According to GGA-PBE, the (001) surface of WIrO4 in P21/c (5.2 Å film) has a mean NN distance of 1.888 Å, a slab thickness between the outermost nuclei of 3.844 Å and a separation of the closest pair of atoms of 1.824 Å.

According to GGA-PBE, ordered TiGe$_{0.5}$Si$_{1.5}$(100) in #5 (thickness t = 6.4 Å) has a mean NN distance of 2.555 Å, a slab thickness between the outermost nuclei of 4.522 Å and a separation of the closest pair of atoms of 2.518 Å.

At the GGA-PBE level, As$_2$MgSn(11-20) in #160 (thickness t = 6.5 Å) shows a mean NN distance of 2.579 Å, a slab thickness between the outermost nuclei of 4.998 Å and a separation of the closest pair of atoms of 2.520 Å.

At the r²SCAN level, the (101) surface of ThCr2Si2-type BaRh2As2 in I4/mmm (3.8 Å film) shows a mean NN distance of 2.557 Å, a slab thickness between the outermost nuclei of 2.573 Å and a separation of the closest pair of atoms of 2.361 Å.

At the GGA-PBEsol level, AlNi(10-10) in #166 (thickness t = 6.2 Å) shows a mean NN distance of 2.408 Å, a slab thickness between the outermost nuclei of 5.258 Å and a separation of the closest pair of atoms of 2.379 Å.

According to GGA-PBEsol, rock-salt AgI(110) (thickness t = 6.3 Å) has a mean NN distance of 2.922 Å, a slab thickness between the outermost nuclei of 4.269 Å and a separation of the closest pair of atoms of 2.846 Å.

At the PBE+D3(BJ) level, a 2D slab of Sc$_2$SeTe$_2$ in #160 (3 layers thick) shows a mean NN distance of 2.774 Å, a thickness d from the bottommost to the topmost atom of 26.16 Å and an average interlayer distance d of 9.727 Å.

According to GGA-PBEsol, a (10-10) thin film of ReSiTi (thickness t ≈ 8 Å (ordered-cell indices), Co substitution at the outermost Re sites) has a mean NN distance of 2.403 Å, a thickness d from the bottommost to the topmost atom of 6.005 Å and a shortest interatomic distance between a substituted site and the remainder of the film of 2.295 Å.

According to PBE+D3(BJ), a 2D slab of BrNNb in #156 (thickness 1 layer) has a mean NN distance of 2.283 Å, a thickness d from the bottommost to the topmost atom of 2.754 Å and a unit-cell edge length a of 3.291 Å.

At the GGA-PBE level, ordered CuIn$_{0.5}$Al$_{0.5}$Se$_2$(11-20) in #164 (thickness t = 3.9 Å) shows a mean NN distance of 2.378 Å, a slab thickness between the outermost nuclei of 2.817 Å and a separation of the closest pair of atoms of 2.309 Å.

At the PBE+D3(BJ) level, a 2D slab of Cu$_2$S$_2$Se$_2$W in #3 (2 layers thick) shows a mean NN distance of 2.298 Å, a thickness d from the bottommost to the topmost atom of 8.195 Å and an average interlayer distance d of 5.282 Å.

According to GGA-PBE, a (0001) film of SiO2 (about 7 Å thick, with Se for the outermost O) has a mean NN distance of 1.701 Å, a thickness d from the bottommost to the topmost atom of 8.500 Å and a shortest interatomic distance between a substituted site and the remainder of the film of 2.081 Å.

According to LDA, AgMg(110) in #221 (thickness t = 11.4 Å) has a mean NN distance of 2.771 Å, a slab thickness between the outermost nuclei of 9.340 Å and a separation of the closest pair of atoms of 2.723 Å.

According to GGA-PBE, hexagonal CdTe(11-20) (thickness t = 9.3 Å) has a mean NN distance of 2.811 Å, a slab thickness between the outermost nuclei of 7.441 Å and a separation of the closest pair of atoms of 2.791 Å.

At the GGA-PBEsol level, Al$_7$Cu(110) in #47 (thickness t = 4.6 Å) shows a mean NN distance of 2.721 Å, a slab thickness between the outermost nuclei of 2.446 Å and a separation of the closest pair of atoms of 2.590 Å.

At the GGA-PBEsol level, the (100) surface of PdAu3 in I4/mmm (6.1 Å film) shows a mean NN distance of 2.809 Å, a slab thickness between the outermost nuclei of 4.053 Å and a separation of the closest pair of atoms of 2.780 Å.

At the rev-vdW-DF2 level, a 2D slab of CGe in #194 (5 layers thick) shows a mean NN distance of 1.866 Å, a thickness d from the bottommost to the topmost atom of 14.46 Å and an average interlayer distance d of 3.609 Å.

According to GGA-PBE, a (001) thin film of Ti (ca. 12 Å thick, outermost titanium exchanged for silver) has a mean NN distance of 2.876 Å, a thickness d from the bottommost to the topmost atom of 10.20 Å and a shortest interatomic distance between a substituted site and the remainder of the film of 2.914 Å.

According to GGA-PBE, ordered Sc$_{0.8}$Al$_{0.2}$N(100) in #12 (thickness t = 18.2 Å) has a mean NN distance of 2.117 Å, a slab thickness between the outermost nuclei of 16.83 Å and a separation of the closest pair of atoms of 1.879 Å.

According to GGA-PBEsol, a (11-20) film of CaMgSi (about 9 Å thick (on the ordered crystal's own axes), with Ag for the outermost Mg) has a mean NN distance of 2.698 Å, a thickness d from the bottommost to the topmost atom of 6.772 Å and a shortest interatomic distance between a substituted site and the remainder of the film of 2.499 Å.

At the r²SCAN level, the (100) surface of HfO2 in P42/nmc (3.5 Å film) shows a mean NN distance of 1.977 Å, a slab thickness between the outermost nuclei of 1.870 Å and a separation of the closest pair of atoms of 1.977 Å.

According to rev-vdW-DF2, a 2D slab of CoMoS$_2$Se$_2$ in #8 (thickness 1 layer) has a mean NN distance of 2.342 Å, a thickness d from the bottommost to the topmost atom of 3.215 Å, a unit-cell edge length a of 3.114 Å and a cell length b of 5.769 Å.

At the LDA level, MoNb$_2$W$_2$(100) in #12 (thickness t = 6.5 Å) shows a mean NN distance of 2.588 Å, a slab thickness between the outermost nuclei of 4.873 Å and a separation of the closest pair of atoms of 2.558 Å.

According to GGA-PBEsol, Co$_2$FeP$_2$W(100) in #31 (thickness t = 7.2 Å) has a mean NN distance of 2.228 Å, a slab thickness between the outermost nuclei of 5.679 Å and a separation of the closest pair of atoms of 2.152 Å.